Computed values

## MgZnAs2 (Pca21)
r2SCAN+rVV10 results
shear elastic modulus: 32 GPa
elastic modulus: 83 GPa

## Sc3CoC4 (Immm)
r2SCAN results
shear elastic modulus: 132 GPa
elastic modulus: 318 GPa

## GdAlTiO5 (P-1)
r2SCAN+U results
shear elastic modulus: 84 GPa
elastic modulus: 217 GPa

## Co2P (Fm-3m)
r2SCAN results
shear elastic modulus: 125 GPa
elastic modulus: 320 GPa